We ran r²SCAN+rVV10 on the surface of amorphous HfO2, initially clean, with HCl adsorbed at an areal density of 7.5 nm⁻² (1.20 nm² cell) (remark: a rebuilt layer, which a real surface needn't reach; one patch of a glass that a learned potential made) and found that its mean Bader charge (added Cl bonded to 2 Hf) is -0.70 e and its mean Cl-Hf bond length (added Cl bonded to 2 Hf) is 2.641 Å.
We ran r²SCAN+rVV10 on an initially bare α-Al2O3(0001) slab carrying 2.9 adsorbed HF per nm² (1.37 nm² cell) and found that its mean Bader charge (added F bonded to 1 Al) is -0.88 e and its mean F-Al bond length (added F bonded to 1 Al) is 1.649 Å.
We ran r²SCAN+rVV10 on Cl-covered Cu(100) at a coverage of 3.9 Cl atoms/nm², starting from the clean surface (1.01 nm² cell) and found that its mean Bader charge (added Cl bonded to 4 Cu) is -0.56 e and its mean Cl-Cu bond length (added Cl bonded to 4 Cu) is 2.449 Å.
When bare anatase TiO2(101) after bromine-for-oxygen substitution (1.7 O nm⁻² replaced, Br:O exchange ratio 2:1) (1.16 nm² cell) is calculated with r²SCAN+rVV10, the mean Bader charge (added Br bonded to 2 Ti) is -0.53 e and the mean Br-Ti bond length (added Br bonded to 2 Ti) is 2.627 Å.